First-principles data

formula & theory & remark & result \\
\hline
individual W adatom on a one-atom-thick Mo overlayer lattice-matched to its W(110) substrate & GGA-PBEsol & not checked against measurements; the added element's arrangement is assumed & ΔE_hop, easy direction 0.747 eV \\
a single Mo adatom on Cu(111) with Mg in a quarter of its top layer & r2SCAN+rVV10 & not checked against measurements; the added element's arrangement is assumed & ΔE_hop, easy direction 0.616 eV; surface exchange barrier 1.120 eV \\
C monomer on bare TiC(100) & RPBE & the same calculation in r2SCAN+rVV10 missed its lab check on barriers & ΔE_hop, easy direction 1.247 eV \\
isolated Mo adatom on Mo-doped Ru(0001) (25% substitution in the first layer) & GGA-PBEsol & not checked against measurements; the added element's arrangement is assumed & ΔE_hop, easy direction 0.980 eV \\
a single B adatom on bare θ-TaN(0001), ending in Ta & RPBE & the same calculation in r2SCAN+rVV10 missed its lab check on barriers & ΔE_hop, easy direction 0.663 eV \\
Rh self-adatom on Rh(110) & r2SCAN+rVV10 & this method missed its lab check on barriers; functionals disagree on its spin; the slab's magnetism may be an artefact & ΔE_hop, easy direction 0.591 eV; surface migration energy by the hopping mechanism, second easiest direction 1.592 eV; surface exchange barrier 0.796 eV \\
single adsorbed niobium atom on a pseudomorphic niobium double layer supported on Mo(110) & r2SCAN+rVV10 & not checked against measurements; functionals disagree on its spin; the added element's arrangement is assumed & ΔE_hop, easy direction 0.173 eV \\
a single Mo adatom on Co(0001) with Bi in a quarter of its top layer & r2SCAN+rVV10 & not checked against measurements; the adatom is metastable, as it's lower once it enters or rearranges the surface; the added element's arrangement is assumed & ΔE_hop, easy direction 0.697 eV; surface exchange barrier 0.442 eV \\
Ru monomer on monolayer MoS2 & HSE06//r2SCAN+rVV10 & the same calculation in r2SCAN+rVV10 missed its lab check on barriers & ΔE_hop, easy direction 0.858 eV \\
single Mo adatom on the Ta(110) surface whose outermost layer is one-quarter Mg & r2SCAN+rVV10 & not checked against measurements; the search for paths was incomplete; the adatom is metastable, as it's lower once it enters or rearranges the surface; a saddle lies slightly off the traced path; the added element's arrangement is assumed & ΔE_hop, easy direction 1.529 eV; surface exchange barrier 0.802 eV \\
single zinc adatom on the hydrogen-terminated (111) surface of silicon (one hydrogen atom per top-layer atom) & GGA-PBEsol & the same calculation in r2SCAN+rVV10 missed its lab check on barriers & ΔE_hop, easy direction 0.021 eV \\
Co monomer on bare TiN(100) & r2SCAN+rVV10 & this method missed its lab check on barriers; functionals disagree on its spin & ΔE_hop, easy direction 0.233 eV \\
hydrogen adatom on titanium (0001) & r2SCAN+rVV10 & this method missed its lab check on barriers & ΔE_hop, easy direction 0.286 eV \\
lone Ir adatom on an Ni-doped Ir(111) surface (1/4 of top-layer sites substituted) & GGA-PBEsol & not checked against measurements; the added element's arrangement is assumed & ΔE_hop, easy direction 0.730 eV \\
a single Cl adatom on bare tetragonal W2N(001), of the β-Mo2N type & rev-vdW-DF2 & the same calculation in r2SCAN+rVV10 missed its lab check on barriers; the surface is metastable, as it has a lower form & ΔE_hop, easy direction 0.141 eV \\
a single Pd adatom on Pt(110) & GGA-PBEsol & the same calculation in r2SCAN+rVV10 missed its lab check on barriers & ΔE_hop, easy direction 0.787 eV; surface migration energy by the hopping mechanism, second easiest direction 1.506 eV; surface exchange barrier 0.966 eV \\